When MoWPt4Si6 (space group Pm) is calculated with optB86b-vdW, the density of states within about 0.4 eV of the Fermi level is 0.219 states/eV per atom.
We ran HISS on tin replacing silicon (site 2 of 3) in CoSi4 (space group P3121) (1 in 24) and found that its density of states within about 0.4 eV of the Fermi level is 0.149 states/eV per atom.
When FePd7 (space group Fm-3m) is calculated with MS-PBEl, the density of states within about 0.4 eV of the Fermi level is 1.611 states/eV per atom and the largest spin moment on one atom is 1.270 μB.
We ran HISS on Ta substituting for Y in YB2C2 (space group I4/mcm) (1 in 8) and found that its density of states within about 0.4 eV of the Fermi level is 0.129 states/eV per atom.